r2SCAN+rVV10 predicts that C$_{12}$H$_{16}$N$_2$O (space group #2) has an average Bader volume of C of 10.3 Å³, an average Bader volume of H of 6.5 Å³, an average Bader volume of O of 15.7 Å³ and an average Bader volume of N of 10.9 Å³. r2SCAN gives LaCeNi$_2$Ge$_4$ (space group #38) an average Bader volume of La of 21.4 Å³, an average Bader volume of Ce of 20.9 Å³, an average Bader volume of Ni of 14.3 Å³ and an average Bader volume of Ge of 20.2 Å³. r2SCAN gives SrMg$_2$S$_3$ (space group #164) an average Bader volume of Sr of 17.6 Å³, an average Bader volume of Mg of 6.0 Å³ and an average Bader volume of S of 31.5 Å³. r2SCAN+rVV10 predicts that C$_{18}$H$_{48}$GeSi$_4$ (space group #146) has an average Bader volume of Ge of 14.7 Å³, an average Bader volume of Si of 12.0 Å³, an average Bader volume of C of 11.8 Å³ and an average Bader volume of H of 7.2 Å³. r2SCAN gives Mn4CoPt15 (space group P4/mmm) an average Bader volume of Mn of 9.5 Å³, an average Bader volume of Co of 9.8 Å³ and an average Bader volume of Pt of 16.6 Å³. r2SCAN predicts that Hf$_2$ZrSi (space group #63) has an average Bader volume of Hf of 19.7 Å³, an average Bader volume of Zr of 18.1 Å³ and an average Bader volume of Si of 23.6 Å³. r2SCAN gives Fr$_2$NaEuF$_6$ (space group #225) an average Bader volume of Fr of 36.5 Å³, an average Bader volume of Na of 8.5 Å³, an average Bader volume of Eu of 14.8 Å³ and an average Bader volume of F of 16.5 Å³. r2SCAN+rVV10 predicts that C$_{26}$H$_{42}$Cl$_4$N$_4$O (space group #1) has an average Bader volume of C of 8.8 Å³, an average Bader volume of H of 5.6 Å³, an average Bader volume of O of 20.0 Å³, an average Bader volume of N of 11.1 Å³ and an average Bader volume of Cl of 34.9 Å³. r2SCAN+U gives LiCu2O2 (space group Pnma) an average Bader volume of Li of 3.0 Å³, an average Bader volume of Cu of 11.6 Å³ and an average Bader volume of O of 12.0 Å³. r2SCAN gives Al$_9$Si$_2$O$_{16}$(BO$_3$) (space group #8) an average Bader volume of Al of 3.4 Å³, an average Bader volume of Si of 2.8 Å³, an average Bader volume of B of 1.6 Å³ and an average Bader volume of O of 15.0 Å³. r2SCAN predicts that Zn$_3$Al$_7$ (space group #12) has an average Bader volume of Zn of 17.1 Å³ and an average Bader volume of Al of 15.0 Å³. r2SCAN predicts that Zr$_2$PdZn$_2$ (space group #12) has an average Bader volume of Zr of 16.4 Å³, an average Bader volume of Pd of 21.6 Å³ and an average Bader volume of Zn of 17.1 Å³. r2SCAN predicts that Pd$_4$As (space group #114) has an average Bader volume of Pd of 16.0 Å³ and an average Bader volume of As of 13.3 Å³. r2SCAN gives HfFe$_4$Ir (space group #216) an average Bader volume of Hf of 12.6 Å³, an average Bader volume of Fe of 11.8 Å³ and an average Bader volume of Ir of 20.9 Å³. r2SCAN+rVV10 predicts that GaSi$_2$HS (space group #160) has an average Bader volume of Ga of 15.5 Å³, an average Bader volume of Si of 18.8 Å³, an average Bader volume of H of 13.1 Å³ and an average Bader volume of S of 30.2 Å³. r2SCAN+rVV10 gives Pt$_2$Se$_3$S (space group #164) an average Bader volume of Pt of 17.4 Å³, an average Bader volume of Se of 22.8 Å³ and an average Bader volume of S of 20.7 Å³.